According to LAK on r2SCAN geometries, an O atom (bonded to 1 In and 2 Ga; 3.56 Å from the defect) at an O vacancy holding one H (charge +1; as H on metal; the missing O was bonded to 1 In and 2 Ga; nearest metals Ga at 1.8 Å, In at 2.2 Å, Ga at 2.5 Å, Ga at 3.4 Å and Ga at 3.8 Å) in amorphous In-Ga-Zn-O (In:Ga:Zn = 2:3:1) (remark: such values missed their lab check; a learned potential made the glass) has a quadrupole coupling C_Q of ¹⁷O of 4.64 MHz.
At the PBEsol level, the band of the bend of OH bonded to Si (mixed with the Si-O stretch of OH bonded to Si; motion of the slab's own bonds; the higher in wavenumber of 2 such; one mode per cell) at the reacting site after the step O-H* + HfCl4 → O-HfCl3* + HCl on amorphous SiO2 with 4.1 OH/nm² (1.5 nm² per periodic cell) (remark: such values missed their lab check in r2SCAN+rVV10; one small patch, and a learned potential made the glass; the product may have lower forms) shows a harmonic wavenumber of 967 cm-1.
According to r2SCAN+rVV10//rev-vdW-DF2, the loss of one H atom from adsorbed HCOOH to the Mo(321) surface, leaving COOH* and H*, at a chlorine precoverage of 7.2 atoms per nm² (slab cell with a surface area of 1.11 nm²) (remark: the same calculation in rev-vdW-DF2 missed its lab check on clean surfaces' barriers; the layer rearranges into a higher form than its reference, and a lower one may exist; the barrier may be too high, as the path starts above the reactants' lowest state) has an activation barrier from the adsorbed reactant of 0.69 eV.
According to ωB97M-V//ωB97X-D3(BJ), the reactant complex of the gas-phase abstraction ScCp2Cl + CH3 → ScCp2 + CH3Cl (doublet spin state) (remark: not checked against measurements) has an enthalpy at 298 K relative to the separated reactants of -19.3 kJ/mol.
According to r2SCAN ΔSCF on r2SCAN+rVV10 geometries, a C atom (bonded to 2 H, N and C; C-N 1.45 Å, C-C 1.53 Å; one of 3 alike) of intact adsorbed Hf(NEtMe)4 on bare AlN(10-10) (coverage 0.59 per nm²) (remark: its lab check passed, but had no case like this; partly dissociated, with a bond stretched by over 18%; at best metastable, as a reacted form is lower) has a core-level C 1s binding energy (from the vacuum level of the adsorbate-free surface, calibrated to one measured line) of 291.00 eV.
According to harmonic transition-state theory on rev-vdW-DF2, the reaction H2* → 2 H* on Ru(0001) precovered with 2.9 CH2CHCH2 per nm² (1.02 nm² cell) (remark: this method missed its lab check on clean surfaces' barriers) has a log10 of the backward rate constant in s⁻¹ (300 °C, per site at unit coverages) of 6.7 and a log10 of the reaction probability per collision from the gas (300 °C, if the layer doesn't block it) of 0.0.
At the r2SCAN+rVV10 level, the etch step (*O)(*Si)(*SiCl)SiCl + HCl(g) → (*O)(*Si)SiCl2 + *SiHCl (HCl breaking the Si-Si dimer bond; O inserted in one of its back bonds) on (2×1)-reconstructed Si(100) surface with each dimer atom capped by a single Cl (A_cell = 1.18 nm²) shows a change in the cell's outward dipole (after the step, with any gaseous product gone, from the surface before the step) of 0.02 e Å.
At the r2SCAN level, hydrogen interstitial (H_i) in amorphous SnO2 (-1 charge, hydroxyl H on an O linked to Sn at 2.09, 2.13 Å, next O at 1.9 Å from H) (remark: a learned potential made the glass; this method's wavenumbers just missed their lab check) shows a harmonic O-H stretch wavenumber of 3601 cm-1, a O-H bond length of 0.974 Å and a Bader charge of H of 0.61 e.
According to r2SCAN + T-matrix and Boltzmann transport, substitutional Ca (Ca_C) in diamond (C) (q = +2, S = 2/2, without phonon–carrier scattering, n_def = 1×10²⁰ cm⁻³) (remark: this method missed its lab check on dopants that give free carriers; leaves out scattering by the defect's spin or reorientation; may not be converged in the phonon mesh; rough, as its spin state depends on the k-points) has a lattice thermal conductivity at 300 K (free paths limited by boundaries to 20 nm) of 59.2 W/(m K), a lattice thermal conductivity at 300 K (free paths limited by boundaries to 100 nm) of 152 W/(m K) and a lattice thermal conductivity at 300 K (free paths limited by boundaries to 1000 nm) of 280 W/(m K).
According to r2SCAN, Ir dissolved in Au [Fm-3m] (remark: this method missed its lab check on differences between solutes) has an equilibrium activation energy of diffusion by vacancies, from its most stable site of 1.91 eV.
At the harmonic transition-state theory on RPBE//rev-vdW-DF2 level, the elementary step Si3H8* → SiH3SiHSiH3* + H* on the Si termination of tetragonal WSi2(112) at 8.0 nm⁻² Cl precoverage (slab cell with a surface area of 1.24 nm²) (remark: the surface itself rearranges; the layer rearranges into a lower form than its reference; the layer has a lower arrangement that the search missed; counts from the reactant's rearranged layer; the top may be too high, as its layer is in a higher form than the reactant's; may include a further rebuilding of the surface; the reactant is unbound in this method, so this means little) shows a log10 of the forward rate constant in s⁻¹ (200 °C) of -13.0, a log10 of the forward rate constant in s⁻¹ (300 °C) of -8.8 and a log10 of the forward rate constant in s⁻¹ (400 °C) of -5.8.
At the RPBE level, grain boundary diffusion of Ni along the Σ3(112)[1-10] symmetric tilt boundary of fcc Al (remark: the same calculation in r2SCAN missed its lab check) shows a segregation energy from its most stable site in bulk Al (negative if bound) of -0.54 eV.